First-principles data

HSE12 gives Cu₃KRb₂Sb₂ (space group R3̄m, No. 166) a strong-absorption onset (α = 10 μm⁻¹) of 2.520 eV, a spectral reflectance at 589 nm of 26.28 %, a 589 nm refractive index of 3.103, an optical constant k at λ = 589 nm of 0.007, a 193 nm refractive index of 1.115 and an optical constant k at λ = 193 nm of 1.652.
PBEsol predicts that In4AlP4Sb (space group Imm2) (at 4 GPa) has a strong-absorption onset (α = 10 μm⁻¹) of 2.103 eV, a spectral reflectance at 589 nm of 36.19 %, a 589 nm refractive index of 3.960 and an optical constant k at λ = 193 nm of 2.467.
MN15-L gives HfPtS3Te (space group P3m1) (+3% uniaxial strain along [0001]) a strong-absorption onset (α = 10 μm⁻¹) of 1.521 eV, a spectral reflectance at 589 nm of 35.89 %, a 589 nm refractive index of 3.350, an optical constant k at λ = 589 nm of 1.407, a 193 nm refractive index of 2.327 and an optical constant k at λ = 193 nm of 1.680.
Measurements on PbTiO3 (tetragonal, P4mm) find a refractive index of 2.75 (at 589 nm). GW (G₀W₀@r²SCAN) predicts that cubic perovskite lead titanate has a strong-absorption onset (α = 10 μm⁻¹) of 4.237 eV, a spectral reflectance at 589 nm of 20.21 %, a 589 nm refractive index of 2.633, an optical constant k at λ = 589 nm of 0.000, a 193 nm refractive index of 2.671 and an optical constant k at λ = 193 nm of 1.468.